We ran harmonic transition-state theory on optB88-vdW//rev-vdW-DF2 on HCOOH* dissociation to COOH* and H* on Ir(111) with 1.9 preadsorbed methylcyclopentadienyl groups per nm² (surface cell area 1.61 nm²) (remark: the same calculation in rev-vdW-DF2 missed its lab check on clean surfaces' barriers) and found that its log10 of the rate constant of the forward reaction in s⁻¹ at 200 °C is 7.5, its log10 of the rate constant of the forward reaction in s⁻¹ at 300 °C is 8.2, its log10 of the rate constant of the forward reaction in s⁻¹ at 400 °C is 8.7 and its log10 of the reverse reaction rate per site in s⁻¹ at unit coverages and 300 °C is 1.8.
We ran harmonic transition-state theory on optB88-vdW//rev-vdW-DF2 on SiBr₂CH₃(ads) → SiBrCH₃(ads) + Br(ads) on hexagonal MoSi₂(101̄1) (Si termination) (remark: the same calculation in rev-vdW-DF2 missed its lab check on barriers; no saddle, as the path falls straight to the products) and found that its log10 of the rate constant of the forward reaction in s⁻¹ at 200 °C is 11.3, its log10 of the rate constant of the forward reaction in s⁻¹ at 300 °C is 11.5 and its log10 of the rate constant of the forward reaction in s⁻¹ at 400 °C is 11.6.
We ran harmonic transition-state theory on RPBE//rev-vdW-DF2 on the dissociation of adsorbed H₂O into OH* and H* on Ru(0001) bearing 1.3 2,4-dimethylpentadienyl per nm² (1.59 nm² cell, dmpd: 2,4-dimethylpentadienyl) and found that its log10 of the rate constant of the forward reaction in s⁻¹ at 200 °C is 6.1, its log10 of the rate constant of the forward reaction in s⁻¹ at 300 °C is 7.2, its log10 of the rate constant of the forward reaction in s⁻¹ at 400 °C is 7.9 and its log10 of the reverse reaction rate per site in s⁻¹ at unit coverages and 300 °C is 5.2.
We ran harmonic transition-state theory on RPBE//rev-vdW-DF2 on SiH₄(ads) → SiH₃(ads) + H(ads) on NbSi₂(101̄2) (Si termination, F precoverage 16.3 nm⁻²) (surface cell area 1.53 nm²) (remark: the surface itself rearranges; it may split as it lands; the layer has a lower arrangement that the search missed; the layer rearranges into a higher form than its reference, and a lower one may exist; may include a further rebuilding of the surface; the reactant is unbound in this method, so this means little) and found that its log10 of the rate constant of the forward reaction in s⁻¹ at 200 °C is -11.7, its log10 of the rate constant of the forward reaction in s⁻¹ at 300 °C is -7.7 and its log10 of the rate constant of the forward reaction in s⁻¹ at 400 °C is -5.0.
When ligand stripping of Mo(N(CH₃)₂)2* to the mono-ligated Mo(N(CH₃)₂)* with N(CH₃)₂* left adsorbed on Si-terminated Mo₅Si₃(110) is calculated with harmonic transition-state theory on RPBE//rev-vdW-DF2, the log10 of the rate constant of the forward reaction in s⁻¹ at 200 °C is 12.4, the log10 of the rate constant of the forward reaction in s⁻¹ at 300 °C is 12.7, the log10 of the rate constant of the forward reaction in s⁻¹ at 400 °C is 12.9 and the log10 of the reverse reaction rate per site in s⁻¹ at unit coverages and 300 °C is 5.9.
When the step TaBr* → Ta* + Br* on the Al-terminated Al₃Ta(110) surface with a Ta precoverage of 17.9 nm⁻² (surface cell area 1.4 nm²) is calculated with harmonic transition-state theory on rev-vdW-DF2 (remark: this method missed its lab check on clean surfaces' barriers), the log10 of the rate constant of the forward reaction in s⁻¹ at 200 °C is 11.5, the log10 of the rate constant of the forward reaction in s⁻¹ at 300 °C is 11.6, the log10 of the rate constant of the forward reaction in s⁻¹ at 400 °C is 11.7 and the log10 of the reverse reaction rate per site in s⁻¹ at unit coverages and 300 °C is 9.4.
When SiHCl₃(ads) → SiHCl₂(ads) + Cl(ads) on Si-terminated NiSi₂(111), CO-precovered at 7.8 nm⁻² (surface cell area 1.15 nm²) is calculated with harmonic transition-state theory on optB88-vdW//rev-vdW-DF2 (remark: the same calculation in rev-vdW-DF2 missed its lab check on clean surfaces' barriers; the surface itself rearranges; the layer rearranges into a lower form than its reference; the layer has a lower arrangement that the search missed; counts from the reactant's rearranged layer; the top may be too high, as its layer is in a higher form than the reactant's; the layer is metastable; the barrier may be too low, as DFT didn't follow the whole path), the log10 of the rate constant of the forward reaction in s⁻¹ at 200 °C is -11.9, the log10 of the rate constant of the forward reaction in s⁻¹ at 300 °C is -7.5 and the log10 of the rate constant of the forward reaction in s⁻¹ at 400 °C is -4.5.
We ran harmonic transition-state theory on rev-vdW-DF2 on the reaction AlH(CH3)2* → Al(CH3)2* + H* on Al/Sc-terminated Al3Sc(111) precovered with 5.2 I per nm² (1.16 nm² cell) (remark: this method missed its lab check on clean surfaces' barriers; an adsorbed state may be short-lived) and found that its log10 of the rate constant of the forward reaction in s⁻¹ at 200 °C is 11.8, its log10 of the rate constant of the forward reaction in s⁻¹ at 300 °C is 12.0 and its log10 of the rate constant of the forward reaction in s⁻¹ at 400 °C is 12.1.
We ran harmonic transition-state theory on optB88-vdW//rev-vdW-DF2 on the reaction Rh(C2H4)2(acac)* → Rh(CH3C(O)CHC(CH2)O)(C2H4)2* + H* on Rh(111) precovered with 10.2 H per nm² (1.57 nm² cell, acac: acetylacetonate) (remark: the same calculation in rev-vdW-DF2 missed its lab check on clean surfaces' barriers; may be too fast, as any rise to the separated fragments isn't counted) and found that its log10 of the rate constant of the forward reaction in s⁻¹ at 200 °C is 8.0, its log10 of the rate constant of the forward reaction in s⁻¹ at 300 °C is 8.9 and its log10 of the rate constant of the forward reaction in s⁻¹ at 400 °C is 9.6.
We ran harmonic transition-state theory on rev-vdW-DF2 on the elementary step AlHF₂* → AlF₂* + H* at the Al/Ru-terminated (110) surface of RuAl (remark: this method missed its lab check on barriers) and found that its log10 of the rate constant of the forward reaction in s⁻¹ at 200 °C is 11.7, its log10 of the rate constant of the forward reaction in s⁻¹ at 300 °C is 12.0, its log10 of the rate constant of the forward reaction in s⁻¹ at 400 °C is 12.2 and its log10 of the reactive uptake coefficient per gas-surface collision at T = 300 °C is 0.0.
When the elementary step HN(CH₃)₂* → CH₃NHCH₂* + H* at the Co/Si-terminated (110) surface of CoSi₂ is calculated with harmonic transition-state theory on RPBE//rev-vdW-DF2, the log10 of the rate constant of the forward reaction in s⁻¹ at 200 °C is 1.4, the log10 of the rate constant of the forward reaction in s⁻¹ at 300 °C is 3.3, the log10 of the rate constant of the forward reaction in s⁻¹ at 400 °C is 4.6, the log10 of the reverse reaction rate per site in s⁻¹ at unit coverages and 300 °C is 4.7 and the log10 of the reactive uptake coefficient per gas-surface collision at T = 300 °C is -10.3.
When the reaction SiH3N(CH3)2* → N(CH3)2* + SiH3* on Si-terminated C54-TiSi2(111) precovered with 3.9 (Cp) per nm² (surface cell area 1.82 nm²) is calculated with harmonic transition-state theory on RPBE//rev-vdW-DF2 (remark: it may split as it lands; the layer has a lower arrangement that the search missed; the surface itself rearranges; the layer rearranges into a higher form than its reference, and a lower one may exist; getting through the layer probably has a higher barrier; may be too fast, as any rise to the separated fragments isn't counted; the reactant is unbound in this method, so this means little), the log10 of the rate constant of the forward reaction in s⁻¹ at 200 °C is -10.2, the log10 of the rate constant of the forward reaction in s⁻¹ at 300 °C is -6.8 and the log10 of the rate constant of the forward reaction in s⁻¹ at 400 °C is -4.3.
When the surface reaction CH₃C(CH₃)NCCH₂* → CH₃CCH₃* + CH₂CN* on η2 CuAl(001) (Al/Cu termination, b < c < a setting) is calculated with harmonic transition-state theory on optB88-vdW//rev-vdW-DF2 (remark: the same calculation in rev-vdW-DF2 missed its lab check on barriers), the log10 of the rate constant of the forward reaction in s⁻¹ at 200 °C is 2.5, the log10 of the rate constant of the forward reaction in s⁻¹ at 300 °C is 4.3, the log10 of the rate constant of the forward reaction in s⁻¹ at 400 °C is 5.6 and the log10 of the reverse reaction rate per site in s⁻¹ at unit coverages and 300 °C is 0.8.
We ran harmonic transition-state theory on rev-vdW-DF2 on *Al(CH₃)₃Cl + *NiCl → *Al(CH₃)₂Cl + *Ni(CH₃)Cl on Al-terminated Ni₂Al₃(101̄1) (remark: this method missed its lab check on barriers; the barrier may be far too high, as the path may not begin at the reactant's lowest pose; only an estimate, as no saddle converged) and found that its log10 of the forward rate coefficient in s⁻¹ per surface site at 200 °C, for unit coverages of the reactants is -3.9, its log10 of the forward rate coefficient in s⁻¹ per surface site at 300 °C, for unit coverages of the reactants is -1.5, its log10 of the forward rate coefficient in s⁻¹ per surface site at 400 °C, for unit coverages of the reactants is 0.2 and its log10 of the reverse reaction rate per site in s⁻¹ at unit coverages and 300 °C is -5.2.
When the reaction SiCl₂I₂* → SiClI₂* + Cl* on Si-terminated ZrSi₂(021) (axes c < a < b) is calculated with harmonic transition-state theory on rev-vdW-DF2 (remark: this method missed its lab check on barriers; the path may rise further; only an estimate, as no saddle converged), the log10 of the rate constant of the forward reaction in s⁻¹ at 200 °C is 10.2, the log10 of the rate constant of the forward reaction in s⁻¹ at 300 °C is 10.5, the log10 of the rate constant of the forward reaction in s⁻¹ at 400 °C is 10.7, the log10 of the reverse reaction rate per site in s⁻¹ at unit coverages and 300 °C is -2.3 and the log10 of the reactive uptake coefficient per gas-surface collision at T = 300 °C is -0.1.
When Al(CH₃)₃F* dissociation into Al(CH₃)₂F* and CH₃* on Mo(321) is calculated with harmonic transition-state theory on rev-vdW-DF2 (remark: this method missed its lab check on barriers; a bond is so stretched that an adsorbate may be little more than its pieces), the log10 of the rate constant of the forward reaction in s⁻¹ at 200 °C is 12.7, the log10 of the rate constant of the forward reaction in s⁻¹ at 300 °C is 12.8 and the log10 of the rate constant of the forward reaction in s⁻¹ at 400 °C is 12.8.
When the reaction AlH2(Cp)* → AlH(Cp)* + H* on Al-terminated D023-ZrAl3(110) is calculated with harmonic transition-state theory on r2SCAN+rVV10//rev-vdW-DF2 (remark: the same calculation in rev-vdW-DF2 missed its lab check on barriers), the log10 of the rate constant of the forward reaction in s⁻¹ at 200 °C is 9.5, the log10 of the rate constant of the forward reaction in s⁻¹ at 300 °C is 10.2, the log10 of the rate constant of the forward reaction in s⁻¹ at 400 °C is 10.8, the log10 of the reverse reaction rate per site in s⁻¹ at unit coverages and 300 °C is 11.6 and the log10 of the reactive uptake coefficient per gas-surface collision at T = 300 °C is 0.0.
When the reaction Ni(tmeda)Cl2* → NiCl2* + tmeda* on Ni/Si-terminated NiSi(010) (axes b < a < c) (tmeda: tetramethylethylenediamine) is calculated with harmonic transition-state theory on r2SCAN+rVV10//rev-vdW-DF2 (remark: the same calculation in rev-vdW-DF2 missed its lab check on barriers; the surface itself rearranges; may be bound too weakly, as this method favours another spin; it probably has a faster way to split; further bonds break past the saddle), the log10 of the rate constant of the forward reaction in s⁻¹ at 200 °C is 3.6, the log10 of the rate constant of the forward reaction in s⁻¹ at 300 °C is 5.6, the log10 of the rate constant of the forward reaction in s⁻¹ at 400 °C is 7.0, the log10 of the reverse reaction rate per site in s⁻¹ at unit coverages and 300 °C is 0.8 and the log10 of the reactive uptake coefficient per gas-surface collision at T = 300 °C is 0.0.
When the reaction Al(C2H5)3* → Al(C2H5)2* + C2H5* on Al/Ni-terminated NiAl(110) precovered with 3.0 Me-amd per nm² (1.64 nm² cell, Me-amd: N,N'-dimethylacetamidinate) is calculated with harmonic transition-state theory on optB88-vdW//rev-vdW-DF2 (remark: the same calculation in rev-vdW-DF2 missed its lab check on clean surfaces' barriers; the barrier may be too high, as the path starts above the reactants' lowest state; may be too fast, as any rise to the separated fragments isn't counted), the log10 of the rate constant of the forward reaction in s⁻¹ at 200 °C is -11.6, the log10 of the rate constant of the forward reaction in s⁻¹ at 300 °C is -8.0, the log10 of the rate constant of the forward reaction in s⁻¹ at 400 °C is -5.6 and the log10 of the reactive sticking coefficient at 300 °C, neglecting site blocking by the layer is -18.9.
When HfNCl₃(ads) → HfCl₃(ads) + N(ads) on HfN(100) (Hf/N termination) is calculated with harmonic transition-state theory on rev-vdW-DF2 (remark: this method missed its lab check on barriers; the saddle has no imaginary mode on a rigid slab; the barrier may be too low, as DFT didn't follow the whole path), the log10 of the rate constant of the forward reaction in s⁻¹ at 200 °C is -25.5, the log10 of the rate constant of the forward reaction in s⁻¹ at 300 °C is -18.8, the log10 of the rate constant of the forward reaction in s⁻¹ at 400 °C is -14.2 and the log10 of the reverse reaction rate per site in s⁻¹ at unit coverages and 300 °C is 6.0.
We ran harmonic transition-state theory on rev-vdW-DF2 on the reaction Cu(P(CH3)3)(acac)* → Cu(P(CH3)3)* + acac* on Al-terminated θ-CuAl2(001) precovered with 15.9 Al per nm² (1.83 nm² cell, acac: acetylacetonate) (remark: this method missed its lab check on clean surfaces' barriers; an adsorbed state may be short-lived; the saddle has no imaginary mode on a rigid slab; may be too fast, as any rise to the separated fragments isn't counted) and found that its log10 of the rate constant of the forward reaction in s⁻¹ at 200 °C is 13.0, its log10 of the rate constant of the forward reaction in s⁻¹ at 300 °C is 13.1 and its log10 of the rate constant of the forward reaction in s⁻¹ at 400 °C is 13.1.
We ran harmonic transition-state theory on optB88-vdW//rev-vdW-DF2 on Al(CH₃)₂F(a) → Al(CH₃)F(a) + CH₃(a), CoAl(110), Al/Co termination (remark: the same calculation in rev-vdW-DF2 missed its lab check on barriers) and found that its log10 of the rate constant of the forward reaction in s⁻¹ at 200 °C is 9.2, its log10 of the rate constant of the forward reaction in s⁻¹ at 300 °C is 9.7, its log10 of the rate constant of the forward reaction in s⁻¹ at 400 °C is 10.1, its log10 of the reverse reaction rate per site in s⁻¹ at unit coverages and 300 °C is 4.3 and its log10 of the reactive uptake coefficient per gas-surface collision at T = 300 °C is 0.0.
When the conversion of cyclo[C(CF₃)CHC(CF₃)OSiO]* into SiOC(CF₃)(CHC(CF₃)(O))* on copper(111) is calculated with harmonic transition-state theory on r2SCAN+rVV10//rev-vdW-DF2 (remark: the same calculation in rev-vdW-DF2 missed its lab check on barriers; only an estimate, as no saddle converged), the log10 of the rate constant of the forward reaction in s⁻¹ at 200 °C is 4.0, the log10 of the rate constant of the forward reaction in s⁻¹ at 300 °C is 5.5, the log10 of the rate constant of the forward reaction in s⁻¹ at 400 °C is 6.6 and the log10 of the reverse rate coefficient in s⁻¹ at 300 °C is 12.1.
When the dissociation of Mo(HCl)(NH₂)Cl₄* into Mo(NH₂)Cl₄* and HCl* on Mo/N-terminated β-Mo₂N(001) is calculated with harmonic transition-state theory on optB88-vdW//rev-vdW-DF2 (remark: the same calculation in rev-vdW-DF2 missed its lab check on barriers), the log10 of the rate constant of the forward reaction in s⁻¹ at 200 °C is 12.3, the log10 of the rate constant of the forward reaction in s⁻¹ at 300 °C is 12.4, the log10 of the rate constant of the forward reaction in s⁻¹ at 400 °C is 12.5 and the log10 of the reverse reaction rate per site in s⁻¹ at unit coverages and 300 °C is -7.0.
When Pt(CH₃)(CO)₂* dissociation into Pt(CO)₂* and CH₃* on Pt(111) is calculated with harmonic transition-state theory on rev-vdW-DF2 (remark: this method missed its lab check on barriers; a ligand is bound by another atom than usual; the barrier may be too low, as DFT didn't follow the whole path; an earlier saddle may be higher), the log10 of the rate constant of the forward reaction in s⁻¹ at 200 °C is 8.0, the log10 of the rate constant of the forward reaction in s⁻¹ at 300 °C is 8.9 and the log10 of the rate constant of the forward reaction in s⁻¹ at 400 °C is 9.6.
When the reaction Ni(CH2CHCH2)(Cp)* → Ni(CH2CCH2)(Cp)* + H* on Ni-terminated δ-Ni2Si(100) (axes b < a < c) precovered with 5.7 CH3 per nm² (surface cell area 1.05 nm²) is calculated with harmonic transition-state theory on RPBE//rev-vdW-DF2 (remark: the layer rearranges into a higher form than its reference, and a lower one may exist; may be too fast, as any rise to the separated fragments isn't counted; the reactant is unbound in this method, so this means little), the log10 of the rate constant of the forward reaction in s⁻¹ at 200 °C is 5.0, the log10 of the rate constant of the forward reaction in s⁻¹ at 300 °C is 6.4 and the log10 of the rate constant of the forward reaction in s⁻¹ at 400 °C is 7.3.
We ran harmonic transition-state theory on rev-vdW-DF2 on the surface reaction SiH₂I(ads) → SiHI(ads) + H(ads) on ScSi(010) with mixed Sc/Si termination (c < a < b) (remark: this method missed its lab check on barriers; a bond is so stretched that an adsorbate may be little more than its pieces; the barrier may be far too high, as the path may not begin at the reactant's lowest pose; only an estimate, as no saddle converged; a reactant or product has no intact minimum) and found that its log10 of the rate constant of the forward reaction in s⁻¹ at 200 °C is 10.5, its log10 of the rate constant of the forward reaction in s⁻¹ at 300 °C is 10.9 and its log10 of the rate constant of the forward reaction in s⁻¹ at 400 °C is 11.3.
We ran harmonic transition-state theory on optB88-vdW//rev-vdW-DF2 on the reaction RuCl4* + H* → RuCl3* + HCl* on Ru/Si-terminated CsCl-type RuSi(110) precovered with 12.3 H per nm² (surface cell area 0.97 nm²) (remark: the same calculation in rev-vdW-DF2 missed its lab check on clean surfaces' barriers; the surface itself rearranges; the layer rearranges into a higher form than its reference, and a lower one may exist; may be too fast, as any rise to the separated fragments isn't counted) and found that its log10 of the forward rate coefficient in s⁻¹ per surface site at 200 °C, for unit coverages of the reactants is 6.1, its log10 of the forward rate coefficient in s⁻¹ per surface site at 300 °C, for unit coverages of the reactants is 7.5 and its log10 of the forward rate coefficient in s⁻¹ per surface site at 400 °C, for unit coverages of the reactants is 8.4.